Computed values

RuCl2(CO)3* → RuCl(CO)3* + Cl* on Ru(0001) already carrying 3.9 × 10¹⁴ C2H5/cm², lateral cell area: 1.02 nm²; RPBE//rev-vdW-DF2 (remark: the saddle has no imaginary mode on a rigid slab; the layer rearranges into a higher form than its reference, and a lower one may exist); activation barrier from the adsorbed reactant 0.38 eV; energy of the transition state relative to the gas-phase reactant -0.97 eV; energy of the transition state less that on the clean surface, both relative to the gas 1.72 eV